Computed values

[rev-vdW-DF2] CH2C(O)CHC(C)O_ads on molybdenum (111): sum of net atomic Bader charges over the adsorbate = -2.63 e, Δφ on adsorption at 1.2 nm² per adsorbate = 0.04 eV, wavenumber of the stiffest harmonic adsorbate mode = 2981 cm⁻¹
[r2SCAN+rVV10] Hf(NMe2)4 adsorbed on bare Si0.5Ge0.5(100), with buckled dimers (p(2×2)), molecular adsorption, coverage 0.82 nm⁻² (remark: one random arrangement of the alloy; a bond of the surface opens; some Bader basins are ill defined): adsorbate charge state from Bader charge analysis (net charge, electron gain negative) = -0.35 e
[r2SCAN+rVV10] HBr on clean Cu(100), molecular adsorption, coverage 0.99 nm⁻² (remark: at best metastable, as a reacted form is lower in r2SCAN+rVV10): adsorbate charge state from Bader charge analysis (net charge, electron gain negative) = -0.04 e, ΔΦ = -0.47 eV
[rev-vdW-DF2] CH3CH2CH_ads on cobalt (0001): sum of net atomic Bader charges over the adsorbate = -0.40 e, Δφ on adsorption at 0.85 nm² per adsorbate = -0.60 eV, wavenumber of the stiffest harmonic adsorbate mode = 3013 cm⁻¹
[r2SCAN+rVV10] HCOOH adsorbed on fluorinated monoclinic HfO2(-111), with 18.3 F per nm², coverage 0.76 per nm², intact (remark: the surface is metastable, as it has a lower form; a bond of the surface opens): adsorbate charge state from Bader charge analysis (net charge, electron gain negative) = 0.08 e, adsorption-induced change in vacuum level, ΔE_vac = -0.52 eV
[r2SCAN+rVV10] atomic Cl adsorbed on InP(100)-(2×2), ending in P dimers with one H each, coverage of 0.72 nm⁻² (remark: a self-trapped state could be lower; the gap nearly closes, so it's sensitive to the cell and method): adsorbate charge state from Bader charge analysis (net charge, electron gain negative) = -0.69 e, adsorption-induced change in vacuum level, ΔE_vac = 0.69 eV, absolute Hirshfeld spin moment of the adsorbate = 0.01 μ_B
[rev-vdW-DF2] Ti(N(CH3)2)(NH2)Cp adsorbed on N/Ti-terminated TiN(100): sum of net atomic Bader charges over the adsorbate = -0.15 e, Δφ on adsorption at 1.34 nm² per adsorbate = -0.33 eV, wavenumber of the stiffest harmonic adsorbate mode = 3433 cm⁻¹
[rev-vdW-DF2] AlH2(N(CH3)3) on Ru(0001): sum of net atomic Bader charges over the adsorbate = 1.07 e, Δφ on adsorption at 1.02 nm² per adsorbate = -2.29 eV, wavenumber of the stiffest harmonic adsorbate mode = 3044 cm⁻¹